Relaxed structures from a DFT study of N on Se's site beside N on Se's site across the layer in free-standing monolayer 2H-MoSe2

They can include metastable forms and reference structures, such as a clean host or a free molecule. Learned potentials proposed many of the starting structures, and made any amorphous part.

A slab (Mo36N2Se70, charge +2), relaxed in r2SCAN+rVV10:
108
Lattice="19.822 0 0 -9.911 17.1663 0 0 0 19" pbc="T T F"
Se 3.259 1.926 7.82
Se 6.595 1.911 7.843
Se 9.908 1.903 7.84
Se 13.232 1.917 7.84
Se 16.571 1.922 7.816
Se -1.644 4.734 7.821
Se 1.647 4.722 7.82
Se 4.948 4.762 7.849
Se 8.257 4.769 7.842
Se 11.567 4.762 7.84
Se 14.868 4.765 7.846
Se -3.295 7.616 7.84
Se -0.002 7.596 7.849
Se 3.301 7.616 7.843
Se 6.609 7.627 7.841
Se 9.906 7.624 7.839
Se 13.215 7.633 7.842
Se -4.959 10.487 7.841
Se -1.651 10.487 7.845
Se 1.658 10.479 7.844
Se 4.953 10.487 7.841
Se 8.256 10.495 7.84
Se 11.568 10.489 7.842
Se -0.002 13.349 7.842
Se -6.616 13.365 7.839
Se -3.305 13.354 7.845
Se 3.312 13.36 7.842
Se 6.626 13.361 7.839
Se 9.91 13.353 7.846
Se -8.284 16.237 7.821
Se -4.985 16.226 7.849
Se -1.659 16.222 7.844
Se 1.665 16.215 7.842
Se 4.983 16.227 7.849
Se 8.297 16.249 7.817
N -0.009 1.9 8.752
Mo 3.26 0.033 9.501
Mo 6.59 0.006 9.502
Mo 13.229 0.017 9.5
Mo 16.565 0.027 9.5
Mo 4.932 2.849 9.502
Mo 14.904 2.847 9.5
Mo -1.649 2.872 9.501
Mo 1.643 2.857 9.501
Mo 8.257 2.862 9.502
Mo 11.563 2.855 9.5
Mo -3.295 5.706 9.501
Mo 0.006 5.665 9.501
Mo 3.285 5.707 9.502
Mo 6.605 5.72 9.502
Mo 9.917 5.718 9.501
Mo 13.214 5.726 9.5
Mo -4.944 8.576 9.501
Mo -1.651 8.574 9.502
Mo 1.649 8.565 9.502
Mo 4.956 8.577 9.502
Mo 8.261 8.588 9.501
Mo 11.554 8.578 9.501
Mo -3.313 11.439 9.502
Mo 0.008 11.438 9.501
Mo 3.309 11.45 9.501
Mo 6.604 11.448 9.5
Mo 9.915 11.44 9.5
Mo -6.606 11.457 9.501
Mo -8.268 14.32 9.501
Mo -4.964 14.308 9.502
Mo -1.651 14.314 9.502
Mo 1.651 14.305 9.5
Mo 4.979 14.307 9.5
Mo 8.267 14.341 9.5
Mo -9.901 17.162 9.501
Mo 0.008 17.165 9.501
N -0.01 1.9 10.25
Se 4.982 16.227 11.15
Se 3.258 1.925 11.184
Se 6.596 1.911 11.161
Se 9.909 1.903 11.161
Se 13.233 1.917 11.159
Se 16.57 1.921 11.184
Se -1.645 4.734 11.181
Se 1.646 4.721 11.183
Se 4.949 4.763 11.155
Se 8.258 4.769 11.161
Se 11.568 4.762 11.161
Se 14.868 4.764 11.154
Se -3.296 7.615 11.162
Se -0.002 7.595 11.154
Se 3.301 7.617 11.161
Se 6.609 7.627 11.162
Se 9.906 7.625 11.163
Se 13.215 7.632 11.159
Se -4.96 10.487 11.162
Se -1.651 10.487 11.158
Se 1.658 10.48 11.159
Se 4.954 10.488 11.161
Se 8.256 10.496 11.161
Se 11.567 10.489 11.159
Se -0.001 13.349 11.161
Se -6.616 13.365 11.163
Se -3.305 13.354 11.158
Se 3.313 13.361 11.158
Se 6.626 13.362 11.16
Se 9.909 13.353 11.155
Se -8.284 16.237 11.181
Se -4.985 16.226 11.154
Se -1.658 16.222 11.159
Se 1.666 16.215 11.158
Se 8.296 16.249 11.184

A slab (Mo36N2Se70, charge +2, net moment 2 μB), relaxed in r2SCAN+rVV10:
108
Lattice="19.822 0 0 -9.911 17.1663 0 0 0 19" pbc="T T F"
Se 3.261 1.921 7.817
Se 6.593 1.911 7.839
Se 9.912 1.907 7.839
Se 13.231 1.912 7.84
Se 16.562 1.92 7.819
Se -1.642 4.723 7.818
Se 1.642 4.724 7.817
Se 4.951 4.765 7.846
Se 8.259 4.765 7.84
Se 11.564 4.765 7.841
Se 14.871 4.765 7.847
Se -3.3 7.613 7.84
Se 0 7.598 7.848
Se 3.301 7.613 7.839
Se 6.605 7.63 7.84
Se 9.911 7.629 7.837
Se 13.217 7.629 7.841
Se -4.956 10.49 7.839
Se -1.652 10.482 7.842
Se 1.652 10.482 7.842
Se 4.956 10.49 7.839
Se 8.258 10.492 7.841
Se 11.565 10.491 7.841
Se -6.62 13.362 7.84
Se -3.311 13.355 7.843
Se 0 13.351 7.839
Se 3.311 13.355 7.843
Se 6.62 13.362 7.84
Se 9.911 13.356 7.847
Se -8.294 16.242 7.818
Se -4.983 16.228 7.848
Se -1.658 16.216 7.842
Se 1.66 16.216 7.843
Se 4.983 16.228 7.85
Se 8.293 16.243 7.819
N 0 1.907 8.752
Mo 0.001 -0.001 9.501
Mo 3.255 0.028 9.499
Mo 6.596 0.01 9.499
Mo 9.911 0.004 9.5
Mo 13.227 0.01 9.501
Mo 16.567 0.027 9.501
Mo -1.652 2.861 9.501
Mo 1.653 2.861 9.499
Mo 4.93 2.852 9.499
Mo 8.255 2.856 9.499
Mo 11.568 2.857 9.5
Mo 14.893 2.852 9.501
Mo -3.283 5.703 9.5
Mo 0 5.665 9.5
Mo 3.283 5.703 9.499
Mo 6.608 5.722 9.499
Mo 9.911 5.725 9.5
Mo 13.215 5.722 9.501
Mo -4.95 8.58 9.5
Mo -1.655 8.567 9.5
Mo 1.655 8.567 9.499
Mo 4.95 8.581 9.499
Mo 8.262 8.581 9.5
Mo 11.56 8.581 9.5
Mo -6.606 11.449 9.5
Mo -3.307 11.441 9.5
Mo 0 11.442 9.5
Mo 3.308 11.441 9.5
Mo 6.606 11.449 9.5
Mo 9.911 11.443 9.501
Mo -8.265 14.332 9.501
Mo -4.97 14.31 9.5
Mo -1.653 14.305 9.5
Mo 1.653 14.305 9.5
Mo 4.971 14.31 9.501
Mo 8.265 14.331 9.501
N 0.001 1.908 10.248
Se 3.261 1.921 11.182
Se 6.592 1.912 11.16
Se 9.911 1.907 11.161
Se 13.23 1.912 11.161
Se 16.562 1.921 11.183
Se -1.642 4.724 11.183
Se 1.643 4.724 11.182
Se 4.951 4.765 11.152
Se 8.259 4.765 11.159
Se 11.563 4.765 11.16
Se 14.871 4.765 11.154
Se -3.3 7.613 11.161
Se 0 7.598 11.151
Se 3.301 7.613 11.16
Se 6.605 7.629 11.159
Se 9.911 7.629 11.163
Se 13.217 7.63 11.16
Se -4.955 10.49 11.161
Se -1.652 10.482 11.157
Se 1.652 10.481 11.157
Se 4.956 10.489 11.161
Se 8.257 10.491 11.16
Se 11.565 10.491 11.16
Se -6.619 13.362 11.161
Se -3.311 13.355 11.157
Se 0 13.351 11.161
Se 3.311 13.355 11.158
Se 6.619 13.361 11.161
Se 9.911 13.356 11.154
Se -8.292 16.243 11.183
Se -4.982 16.228 11.151
Se -1.659 16.216 11.157
Se 1.659 16.216 11.158
Se 4.982 16.227 11.153
Se 8.293 16.243 11.183

A slab (Mo36N2Se70, charge +1, net moment 1 μB), relaxed in r2SCAN+rVV10:
108
Lattice="19.822 0 0 -9.911 17.1663 0 0 0 19" pbc="T T F"
Se 3.26 1.924 7.821
Se 6.595 1.911 7.841
Se 9.91 1.905 7.844
Se 13.229 1.913 7.84
Se 16.565 1.922 7.82
Se -1.645 4.729 7.822
Se 1.646 4.725 7.822
Se 4.95 4.764 7.849
Se 8.257 4.767 7.841
Se 11.566 4.765 7.841
Se 14.87 4.764 7.849
Se -3.297 7.616 7.84
Se 3.3 7.617 7.841
Se 6.607 7.628 7.842
Se 9.909 7.626 7.842
Se 13.216 7.63 7.842
Se -4.957 10.488 7.844
Se -1.652 10.484 7.845
Se 1.655 10.481 7.844
Se 4.955 10.488 7.844
Se 8.257 10.493 7.842
Se 11.566 10.491 7.842
Se -0.001 13.35 7.844
Se -6.617 13.363 7.839
Se -3.308 13.356 7.845
Se 3.311 13.358 7.844
Se 6.621 13.361 7.839
Se 9.911 13.355 7.849
Se -8.289 16.239 7.822
Se -1.66 16.219 7.844
Se 1.662 16.216 7.844
Se 8.294 16.243 7.82
Se 0 7.597 7.85
Se -4.984 16.227 7.851
Se 4.983 16.227 7.851
N -0.003 1.903 8.75
Mo 0.003 0 9.5
Mo 3.258 0.03 9.5
Mo 6.594 0.009 9.501
Mo 9.914 -0.002 9.5
Mo 13.228 0.013 9.5
Mo 16.566 0.028 9.5
Mo 4.933 2.85 9.501
Mo 14.893 2.849 9.5
Mo -1.646 2.863 9.5
Mo 1.645 2.859 9.5
Mo 8.254 2.861 9.501
Mo 11.568 2.858 9.5
Mo -3.29 5.709 9.5
Mo 0.002 5.667 9.5
Mo 3.287 5.709 9.501
Mo 6.606 5.721 9.501
Mo 9.913 5.718 9.5
Mo 13.215 5.723 9.5
Mo -4.949 8.575 9.5
Mo -1.652 8.571 9.501
Mo 1.652 8.568 9.501
Mo 4.953 8.576 9.501
Mo 8.259 8.585 9.5
Mo 11.56 8.582 9.5
Mo -3.308 11.442 9.501
Mo 0.003 11.438 9.501
Mo 3.307 11.446 9.5
Mo 9.912 11.441 9.5
Mo -6.608 11.454 9.501
Mo 6.607 11.451 9.5
Mo -8.263 14.324 9.5
Mo -4.968 14.308 9.501
Mo -1.653 14.311 9.501
Mo 1.653 14.307 9.5
Mo 4.974 14.308 9.5
Mo 8.263 14.331 9.5
N -0.003 1.903 10.249
Se 4.983 16.227 11.149
Se 3.259 1.924 11.18
Se 6.595 1.911 11.16
Se 9.91 1.905 11.157
Se 13.23 1.913 11.16
Se 16.565 1.922 11.18
Se -1.645 4.729 11.179
Se 1.646 4.725 11.179
Se 4.95 4.764 11.152
Se 8.257 4.767 11.159
Se 11.566 4.765 11.159
Se 14.871 4.764 11.152
Se -3.297 7.616 11.161
Se -0.001 7.596 11.151
Se 3.3 7.617 11.16
Se 6.607 7.628 11.159
Se 9.909 7.626 11.159
Se 13.216 7.63 11.159
Se -4.957 10.488 11.157
Se -1.652 10.484 11.157
Se 1.655 10.482 11.157
Se 4.955 10.488 11.157
Se 8.257 10.494 11.159
Se 11.566 10.491 11.159
Se 0 13.35 11.157
Se -6.617 13.363 11.162
Se -3.308 13.356 11.156
Se 3.311 13.358 11.156
Se 6.621 13.361 11.161
Se 9.91 13.355 11.152
Se -8.289 16.239 11.179
Se -4.984 16.227 11.15
Se -1.659 16.219 11.157
Se 1.662 16.217 11.157
Se 8.294 16.243 11.18

A slab (Mo36N2Se70), relaxed in r2SCAN+rVV10:
108
Lattice="19.822 0 0 -9.911 17.1663 0 0 0 19" pbc="T T F"
Se 3.263 1.921 7.821
Se 6.595 1.909 7.838
Se 9.912 1.907 7.845
Se 13.228 1.909 7.842
Se 16.559 1.922 7.826
Se -1.646 4.724 7.824
Se 1.644 4.725 7.821
Se 4.951 4.765 7.847
Se 8.258 4.766 7.84
Se 11.565 4.766 7.842
Se -3.301 7.616 7.84
Se 3.3 7.617 7.838
Se 6.606 7.629 7.84
Se 9.911 7.629 7.844
Se 13.216 7.628 7.842
Se -4.957 10.489 7.845
Se -1.652 10.481 7.843
Se 1.652 10.482 7.843
Se 4.956 10.49 7.845
Se 8.259 10.493 7.842
Se 11.563 10.492 7.842
Se -6.617 13.36 7.84
Se -3.311 13.355 7.843
Se 0.001 13.351 7.845
Se 3.311 13.356 7.845
Se 6.616 13.361 7.842
Se -8.294 16.239 7.824
Se -1.658 16.216 7.843
Se 1.66 16.216 7.845
Se 8.292 16.24 7.826
Se 14.871 4.764 7.851
Se 0 7.597 7.85
Se 9.91 13.357 7.851
Se -4.983 16.227 7.85
Se 4.983 16.228 7.854
N -0.001 1.907 8.75
Mo 0 0.007 9.502
Mo 3.257 0.026 9.498
Mo 6.597 0.009 9.498
Mo 9.911 -0.001 9.499
Mo 13.225 0.009 9.502
Mo 16.565 0.026 9.503
Mo -1.646 2.857 9.502
Mo 1.646 2.857 9.498
Mo 4.938 2.851 9.497
Mo 8.251 2.86 9.498
Mo 11.571 2.86 9.5
Mo 14.884 2.851 9.502
Mo -3.287 5.711 9.5
Mo 0 5.667 9.499
Mo 3.286 5.711 9.497
Mo 6.608 5.722 9.497
Mo 9.911 5.718 9.499
Mo 13.213 5.722 9.5
Mo -4.952 8.575 9.499
Mo -1.655 8.568 9.498
Mo 1.655 8.568 9.498
Mo 4.951 8.575 9.498
Mo 8.256 8.584 9.499
Mo 11.566 8.584 9.499
Mo -3.304 11.443 9.498
Mo 0 11.437 9.498
Mo 3.303 11.443 9.499
Mo 9.911 11.442 9.5
Mo -6.612 11.451 9.499
Mo 6.611 11.451 9.5
Mo -8.26 14.325 9.5
Mo -4.969 14.309 9.499
Mo -1.657 14.307 9.498
Mo 1.657 14.307 9.5
Mo 4.969 14.309 9.502
Mo 8.26 14.324 9.502
N 0.001 1.907 10.251
Se 4.951 4.765 11.146
Se 0 7.598 11.146
Se -4.982 16.227 11.146
Se 3.264 1.922 11.174
Se 6.595 1.909 11.157
Se 9.91 1.907 11.153
Se 13.226 1.91 11.161
Se 16.559 1.923 11.179
Se -1.645 4.726 11.177
Se 1.646 4.725 11.174
Se 8.257 4.766 11.156
Se 11.564 4.766 11.158
Se 14.871 4.766 11.15
Se -3.3 7.617 11.159
Se 3.3 7.616 11.157
Se 6.605 7.627 11.156
Se 9.911 7.628 11.153
Se 13.217 7.628 11.157
Se -4.956 10.489 11.153
Se -1.652 10.481 11.154
Se 1.651 10.481 11.154
Se 4.956 10.488 11.153
Se 8.259 10.491 11.157
Se 11.564 10.492 11.157
Se -6.615 13.36 11.159
Se -3.311 13.355 11.154
Se -0.001 13.35 11.152
Se 3.31 13.354 11.155
Se 6.616 13.359 11.161
Se 9.911 13.356 11.15
Se -8.291 16.24 11.177
Se -1.66 16.215 11.154
Se 1.658 16.215 11.156
Se 4.982 16.227 11.15
Se 8.293 16.239 11.179

A slab (Mo36N2Se70, net moment 2 μB), relaxed in r2SCAN+rVV10:
108
Lattice="19.822 0 0 -9.911 17.1663 0 0 0 19" pbc="T T F"
Se 3.235 1.908 7.848
Se 6.587 1.906 7.846
Se 9.911 1.909 7.846
Se 13.236 1.906 7.847
Se 16.587 1.908 7.848
Se -1.619 4.707 7.848
Se 1.619 4.708 7.848
Se 4.937 4.757 7.845
Se 8.254 4.765 7.844
Se 11.569 4.765 7.844
Se 14.885 4.757 7.845
Se -3.293 7.61 7.847
Se 0 7.614 7.84
Se 3.293 7.61 7.846
Se 6.603 7.625 7.844
Se 9.911 7.629 7.845
Se 13.22 7.625 7.844
Se -4.957 10.488 7.846
Se -1.652 10.485 7.845
Se 1.652 10.484 7.845
Se 4.957 10.489 7.846
Se 8.26 10.496 7.844
Se 11.562 10.496 7.844
Se -6.618 13.369 7.847
Se -3.308 13.353 7.845
Se 0 13.351 7.844
Se 3.308 13.353 7.845
Se 6.618 13.369 7.846
Se 9.911 13.372 7.845
Se -4.968 16.219 7.84
Se -1.656 16.214 7.845
Se 1.656 16.214 7.845
Se 4.969 16.219 7.84
Se -8.295 16.27 7.848
Se 8.295 16.27 7.849
N 0 1.906 8.412
Mo 3.288 0.008 9.5
Mo 6.595 0 9.5
Mo 9.911 0.001 9.5
Mo 13.227 -0.001 9.5
Mo 16.534 0.009 9.5
Mo 0 0.186 9.5
Mo -1.49 2.767 9.5
Mo 1.49 2.767 9.499
Mo 4.922 2.853 9.5
Mo 8.249 2.859 9.5
Mo 11.573 2.859 9.5
Mo 14.901 2.854 9.5
Mo -3.281 5.695 9.5
Mo 0 5.703 9.5
Mo 3.281 5.696 9.5
Mo 6.597 5.715 9.5
Mo 9.911 5.719 9.5
Mo 13.226 5.715 9.5
Mo -4.949 8.574 9.5
Mo -1.646 8.572 9.5
Mo 1.647 8.571 9.5
Mo 4.95 8.574 9.5
Mo 8.257 8.584 9.5
Mo 11.565 8.584 9.5
Mo -3.305 11.442 9.5
Mo 0 11.441 9.5
Mo 3.305 11.442 9.5
Mo -6.611 11.452 9.5
Mo 6.611 11.453 9.5
Mo 9.911 11.456 9.5
Mo -8.27 14.337 9.5
Mo -4.962 14.315 9.5
Mo -1.654 14.305 9.5
Mo 1.654 14.306 9.5
Mo 4.963 14.315 9.5
Mo 8.27 14.337 9.5
N 0.001 1.907 10.586
Se 3.235 1.909 11.151
Se 6.586 1.906 11.153
Se 9.911 1.908 11.155
Se 13.236 1.906 11.154
Se 16.587 1.908 11.152
Se -1.619 4.707 11.152
Se 1.619 4.707 11.151
Se 4.937 4.757 11.155
Se 8.253 4.765 11.156
Se 11.569 4.765 11.156
Se 14.885 4.757 11.156
Se -3.293 7.61 11.153
Se 0 7.613 11.16
Se 3.293 7.61 11.154
Se 6.603 7.625 11.156
Se 9.911 7.629 11.156
Se 13.22 7.625 11.156
Se -4.957 10.488 11.155
Se -1.652 10.485 11.156
Se 1.652 10.484 11.155
Se 4.957 10.489 11.155
Se 8.26 10.496 11.156
Se 11.562 10.496 11.156
Se -6.618 13.369 11.154
Se -3.308 13.353 11.155
Se 0 13.351 11.156
Se 3.308 13.353 11.155
Se 6.618 13.369 11.154
Se 9.911 13.373 11.155
Se -4.969 16.219 11.16
Se -1.656 16.214 11.155
Se 1.656 16.214 11.156
Se 4.969 16.219 11.16
Se -8.295 16.27 11.152
Se 8.295 16.27 11.152

A slab (Mo36N2Se70), relaxed in HSE06:
108
Lattice="19.6876 0 0 -9.8438 17.05 0 0 0 19" pbc="T T F"
Se 3.244 1.91 7.83
Se 6.552 1.897 7.846
Se 13.137 1.897 7.848
Se 16.444 1.91 7.832
Se -1.636 4.695 7.831
Se 1.636 4.696 7.829
Se 8.203 4.735 7.848
Se 11.486 4.735 7.849
Se -3.278 7.566 7.847
Se 3.278 7.567 7.846
Se 6.561 7.578 7.848
Se 13.127 7.577 7.849
Se 8.203 10.421 7.849
Se 11.485 10.421 7.849
Se -6.571 13.269 7.847
Se 6.571 13.27 7.848
Se -8.236 16.127 7.831
Se 8.235 16.127 7.832
Se 9.845 1.895 7.853
Se 4.919 4.734 7.856
Se 14.769 4.734 7.859
Se 0 7.546 7.859
Se 9.844 7.578 7.852
Se -4.923 10.419 7.853
Se -1.641 10.411 7.851
Se 1.641 10.412 7.851
Se 4.923 10.419 7.853
Se -3.288 13.265 7.851
Se 0 13.261 7.853
Se 3.289 13.266 7.852
Se 9.843 13.265 7.858
Se -4.949 16.118 7.859
Se -1.647 16.107 7.851
Se 1.648 16.107 7.852
Se 4.949 16.118 7.861
N 0 1.894 8.763
Mo 0 0.006 9.501
Mo 3.235 0.027 9.499
Mo 6.553 0.01 9.499
Mo 9.844 -0.001 9.5
Mo 13.136 0.01 9.501
Mo 16.454 0.027 9.501
Mo -1.635 2.839 9.501
Mo 1.636 2.838 9.499
Mo 4.906 2.832 9.499
Mo 8.195 2.842 9.499
Mo 11.493 2.842 9.501
Mo 14.782 2.833 9.501
Mo 0 5.629 9.499
Mo -3.265 5.674 9.5
Mo 3.266 5.674 9.498
Mo 6.564 5.684 9.498
Mo 9.844 5.68 9.5
Mo 13.123 5.684 9.5
Mo -4.918 8.517 9.5
Mo -1.644 8.511 9.499
Mo 1.644 8.511 9.499
Mo 4.918 8.518 9.499
Mo 8.2 8.527 9.499
Mo 11.487 8.527 9.5
Mo -6.567 11.373 9.5
Mo -3.281 11.367 9.499
Mo 0 11.36 9.499
Mo 3.281 11.367 9.5
Mo 6.567 11.373 9.5
Mo 9.844 11.365 9.5
Mo -8.203 14.227 9.5
Mo -4.935 14.212 9.499
Mo -1.646 14.211 9.499
Mo 1.646 14.211 9.5
Mo 4.936 14.212 9.501
Mo 8.203 14.226 9.501
N 0 1.895 10.238
Se 9.843 1.895 11.146
Se 4.918 4.734 11.14
Se 8.202 4.735 11.15
Se 14.769 4.734 11.143
Se 0 7.547 11.139
Se 6.561 7.577 11.15
Se 9.844 7.578 11.147
Se -4.922 10.419 11.146
Se -1.64 10.411 11.147
Se 1.64 10.411 11.147
Se 4.922 10.418 11.146
Se -3.288 13.265 11.147
Se 0 13.261 11.145
Se 3.288 13.265 11.149
Se 9.844 13.265 11.143
Se -4.948 16.118 11.139
Se -1.648 16.106 11.148
Se 1.647 16.106 11.149
Se 4.949 16.118 11.142
Se 3.245 1.911 11.168
Se 6.551 1.897 11.152
Se 13.136 1.897 11.154
Se 16.444 1.911 11.17
Se -1.635 4.696 11.17
Se 1.637 4.696 11.168
Se 11.485 4.735 11.151
Se -3.278 7.567 11.153
Se 3.278 7.566 11.151
Se 13.127 7.577 11.151
Se 8.203 10.421 11.151
Se 11.485 10.421 11.151
Se -6.57 13.269 11.152
Se 6.571 13.269 11.154
Se -8.235 16.127 11.17
Se 8.236 16.127 11.171

A slab (Mo36N2Se70, charge -1, net moment 1 μB), relaxed in r2SCAN+rVV10:
108
Lattice="19.822 0 0 -9.911 17.1663 0 0 0 19" pbc="T T F"
Se 3.225 1.917 7.842
Se 6.58 1.909 7.845
Se 9.912 1.907 7.847
Se 13.243 1.909 7.846
Se 16.598 1.917 7.843
Se -1.621 4.693 7.843
Se 1.621 4.694 7.842
Se 4.939 4.758 7.843
Se 8.254 4.763 7.845
Se 11.569 4.763 7.845
Se 14.883 4.758 7.844
Se -3.292 7.603 7.846
Se 0 7.601 7.843
Se 3.292 7.603 7.845
Se 6.601 7.626 7.845
Se 9.911 7.629 7.846
Se 13.221 7.625 7.845
Se -4.956 10.489 7.847
Se -1.652 10.481 7.846
Se 1.652 10.481 7.846
Se 4.956 10.489 7.847
Se 8.259 10.497 7.845
Se 11.563 10.497 7.845
Se -6.624 13.374 7.846
Se -3.311 13.355 7.846
Se 0 13.351 7.846
Se 3.312 13.355 7.846
Se 6.624 13.374 7.846
Se 9.911 13.37 7.844
Se -4.98 16.226 7.843
Se -1.659 16.216 7.846
Se 1.66 16.216 7.846
Se 4.98 16.226 7.844
Se -8.308 16.275 7.843
Se 8.308 16.276 7.844
N 0 1.907 8.409
Mo 3.276 0.015 9.499
Mo 6.591 0.002 9.499
Mo 9.911 -0.001 9.5
Mo 13.232 0.002 9.5
Mo 16.546 0.015 9.501
Mo 0 0.184 9.501
Mo -1.492 2.768 9.5
Mo 1.492 2.768 9.499
Mo 4.919 2.861 9.499
Mo 8.247 2.856 9.499
Mo 11.575 2.856 9.5
Mo 14.903 2.861 9.5
Mo -3.286 5.689 9.5
Mo 0 5.689 9.5
Mo 3.286 5.689 9.499
Mo 6.598 5.716 9.499
Mo 9.911 5.718 9.5
Mo 13.224 5.716 9.5
Mo -4.946 8.573 9.5
Mo -1.646 8.566 9.5
Mo 1.647 8.566 9.499
Mo 4.946 8.573 9.5
Mo 8.256 8.584 9.5
Mo 11.566 8.584 9.5
Mo -3.304 11.443 9.5
Mo 0 11.439 9.5
Mo 3.304 11.443 9.5
Mo -6.61 11.456 9.5
Mo 6.61 11.456 9.5
Mo 9.911 11.454 9.5
Mo -8.278 14.336 9.5
Mo -4.967 14.317 9.5
Mo -1.655 14.306 9.5
Mo 1.655 14.306 9.5
Mo 4.967 14.317 9.5
Mo 8.278 14.336 9.5
N 0 1.907 10.59
Se 3.225 1.917 11.156
Se 6.579 1.909 11.153
Se 9.911 1.907 11.153
Se 13.243 1.909 11.155
Se 16.597 1.917 11.158
Se -1.621 4.694 11.157
Se 1.621 4.693 11.156
Se 4.939 4.758 11.155
Se 8.253 4.763 11.154
Se 11.569 4.763 11.155
Se 14.883 4.758 11.157
Se -3.291 7.603 11.154
Se 0 7.601 11.156
Se 3.292 7.602 11.153
Se 6.601 7.625 11.154
Se 9.911 7.629 11.154
Se 13.221 7.626 11.155
Se -4.956 10.489 11.153
Se -1.651 10.481 11.154
Se 1.652 10.48 11.153
Se 4.956 10.489 11.153
Se 8.259 10.497 11.155
Se 11.564 10.497 11.155
Se -6.623 13.374 11.154
Se -3.311 13.355 11.154
Se 0 13.351 11.154
Se 3.311 13.355 11.154
Se 6.624 13.374 11.155
Se 9.911 13.37 11.157
Se -4.98 16.226 11.156
Se -1.66 16.216 11.153
Se 1.66 16.216 11.154
Se 4.98 16.226 11.157
Se -8.307 16.275 11.157
Se 8.308 16.275 11.158

A slab (Mo36N2Se70, charge -1, net moment 1 μB), relaxed in r2SCAN+rVV10:
108
Lattice="19.822 0 0 -9.911 17.1663 0 0 0 19" pbc="T T F"
Se 6.582 1.905 7.849
Se 9.912 1.908 7.846
Se 13.242 1.905 7.849
Se 4.93 4.753 7.843
Se 8.252 4.764 7.846
Se 11.572 4.764 7.846
Se 14.894 4.753 7.844
Se -3.288 7.607 7.849
Se 0.001 7.616 7.84
Se 3.29 7.607 7.848
Se 6.6 7.624 7.846
Se 9.912 7.629 7.846
Se 13.223 7.624 7.846
Se -4.955 10.49 7.846
Se -1.651 10.486 7.845
Se 1.652 10.486 7.845
Se 4.957 10.49 7.846
Se 8.261 10.499 7.846
Se 11.563 10.499 7.846
Se -6.618 13.375 7.849
Se -3.306 13.354 7.845
Se 0.001 13.351 7.844
Se 3.308 13.354 7.845
Se 6.62 13.375 7.849
Se 9.912 13.382 7.844
Se -4.966 16.219 7.84
Se -1.655 16.214 7.845
Se 1.656 16.214 7.845
Se 4.968 16.219 7.84
Se 3.221 1.904 7.853
Se 16.603 1.904 7.853
Se -1.607 4.696 7.853
Se 1.608 4.697 7.853
Se -8.298 16.286 7.853
Se 8.299 16.286 7.853
N 0.001 1.907 8.304
Mo 3.294 0.005 9.5
Mo 9.912 0 9.5
Mo 16.529 0.006 9.5
Mo 0.001 0.273 9.5
Mo -1.415 2.724 9.5
Mo 1.416 2.724 9.5
Mo 4.916 2.855 9.5
Mo 8.249 2.856 9.5
Mo 11.574 2.856 9.5
Mo 14.907 2.855 9.5
Mo -3.278 5.69 9.5
Mo 0.001 5.71 9.5
Mo 3.279 5.69 9.499
Mo 6.592 5.712 9.5
Mo 9.912 5.719 9.5
Mo 13.231 5.712 9.5
Mo -4.946 8.575 9.5
Mo -1.643 8.575 9.5
Mo 1.644 8.575 9.5
Mo 4.947 8.575 9.5
Mo 8.257 8.584 9.5
Mo 11.566 8.584 9.5
Mo -3.303 11.444 9.5
Mo 0.001 11.443 9.5
Mo 3.305 11.444 9.5
Mo -6.608 11.455 9.5
Mo 6.61 11.455 9.5
Mo 9.912 11.462 9.5
Mo -8.273 14.342 9.5
Mo -4.958 14.316 9.5
Mo -1.651 14.305 9.5
Mo 1.653 14.305 9.5
Mo 4.959 14.316 9.5
Mo 8.275 14.342 9.5
Mo -3.314 17.163 9.5
Mo 3.316 17.163 9.5
N 0.001 1.907 10.695
Se 3.221 1.904 11.147
Se 16.603 1.904 11.147
Se -1.606 4.697 11.147
Se 1.608 4.697 11.146
Se -8.298 16.286 11.147
Se 8.3 16.286 11.147
Se 6.581 1.905 11.151
Se 9.912 1.908 11.154
Se 13.242 1.906 11.152
Se 4.93 4.753 11.156
Se 8.251 4.764 11.154
Se 11.572 4.764 11.154
Se 14.894 4.753 11.157
Se -3.288 7.607 11.151
Se 0.001 7.616 11.16
Se 3.29 7.607 11.151
Se 6.6 7.624 11.154
Se 9.912 7.629 11.154
Se 13.223 7.624 11.154
Se -4.955 10.49 11.154
Se -1.651 10.486 11.155
Se 1.652 10.486 11.155
Se 4.957 10.49 11.154
Se 8.261 10.499 11.154
Se 11.563 10.499 11.154
Se -6.618 13.375 11.151
Se -3.306 13.354 11.155
Se 0.001 13.351 11.156
Se 3.308 13.353 11.155
Se 6.62 13.375 11.151
Se 9.912 13.382 11.156
Se -4.967 16.219 11.16
Se -1.655 16.214 11.155
Se 1.656 16.214 11.155
Se 4.968 16.219 11.16
